DFT results

## Na₇(HPO₄)₂(PO₄) [Pmn2₁]
r²SCAN results
largest longitudinal piezoelectric stress coefficient: 1.09 C/m²
largest longitudinal piezoelectric strain coefficient: 21.2 pC/N
largest longitudinal piezoelectric voltage coefficient: 295.4 mV m/N
largest piezoelectric shear coefficient: 27.0 pC/N
hydrostatic piezoelectric coefficient: 6.5 pC/N
largest coupling of a longitudinal thickness vibration: 26.7 %

## Ba(OH)Br [P6₃mc]
r²SCAN results
largest longitudinal piezoelectric stress coefficient: 0.23 C/m²
hydrostatic piezoelectric coefficient: 1.0 pC/N
largest coupling of a longitudinal thickness vibration: 2.4 %
least principal strain coefficient in a field along the polar axis: -2.0 pC/N
largest transverse coefficient e31,f of a clamped film: 0.35 C/m²

## LiMgPS₄ [I4̄]
GGA-PBEsol results
largest longitudinal piezoelectric stress coefficient: 0.19 C/m²
largest longitudinal piezoelectric strain coefficient: 10.0 pC/N
largest longitudinal piezoelectric voltage coefficient: 145.0 mV m/N
largest piezoelectric shear coefficient: 44.6 pC/N
hydrostatic piezoelectric coefficient: 0.0 pC/N
largest coupling of a longitudinal thickness vibration: 1.3 %

## LiBe₂BS₄ [Pmn2₁]
r²SCAN results
largest longitudinal piezoelectric stress coefficient: 0.07 C/m²
largest longitudinal piezoelectric strain coefficient: 0.5 pC/N
largest longitudinal piezoelectric voltage coefficient: 8.7 mV m/N
largest piezoelectric shear coefficient: 1.4 pC/N
hydrostatic piezoelectric coefficient: 0.5 pC/N
largest coupling of a longitudinal thickness vibration: 0.1 %